First-principles data

Compound & System & Method & Mo–Mo separation of the most stretched neighbour pair at 0% strain [Å] & Largest interstitial hole radius at 0% strain, measured to the nearest atom centre [Å] \\
\hline
Σ5 (310)[001] symmetric tilt grain boundary in bcc Mo & pulled along its normal at 0 K with the lateral lattice held, 52-site bicrystal 5.2 Å across at its narrowest with boundaries 13 Å apart, 520 eV cutoff, strain counted from the clean bicrystal's length & r²SCAN & 2.53 & 2.2 \\